IGZO (space group R3m, #160), vanadium dopant on a Zn site, ordered model, charge +3, no free-carrier scattering, 1e20 defects/cm³; PBEsol (partly with r2SCAN force constants) + T-matrix and Boltzmann transport (remark: the same calculation in r2SCAN missed its lab check on dopants that give free carriers; the defect's scattering is probably a little low; the real, disordered material conducts heat much less well); average phonon-defect relaxation rate 1/τ at 0.5 THz, force-constant change only: 0.058 ns⁻¹; average phonon-defect relaxation rate 1/τ at 1 THz, force-constant change only: 1.4 ns⁻¹